First-principles data

compound & case & theory & remark & result \\
\hline
gaseous Ni(CO)4 & name: tetracarbonylnickel & r²SCAN-D4//ωB97X-D3(BJ) & not checked against measurements; the double hybrid and the other functionals disagree & vertical ionization energy 9.11 eV \\
gaseous (SiCl3)2O & name: hexachlorodisiloxane & PBE0-D3(BJ)//ωB97X-D3(BJ) & - & vertical ionization energy 11.06 eV; first adiabatic ionization energy 10.66 eV \\